Formula, Symmetry, System, Functional, Result, observed
double perovskite Ba2ZnWO6, -, -, HSE06@PBE, computed VBM–CBM gap 4.87 eV, -
GeBi3SbTe7, "P3m1, no. 156", biaxially strained by -4.5% in the (0001) plane, rev-vdW-DF2, lattice strain perpendicular to the (0001) planes 5.200 %, -
rock-salt RbCl, "Fm-3m, no. 225", -, revPBE, total (electronic + ionic) dielectric constant 6.8, "static permittivity 4.9 (single crystal, 293 K, at 1 kHz)"
Si clathrate VIII, -, -, r2SCAN, computed VBM–CBM gap 1.52 eV, Si (α): band gap 1.1 eV
InGaAl2O6, R3, at 5 GPa, rSCAN, conduction-band effective mass 0.33 m0, -
ordered Mg0.75Zn0.25O, "Pm-3m, no. 221", -, HSE06, computed smallest direct gap 5.224 eV, -
Ga3PAs2, "P3m1, no. 156", -, PBE, lowest Γ-point phonon frequency excluding acoustic modes (imaginary reported as negative) 56.61 cm⁻¹, -
BaCa2Sb2, "P-3m1, no. 164", lattice fixed to that of BaCa2Bi2, GW (G0W0 from PBE), computed VBM–CBM gap 1.86 eV, -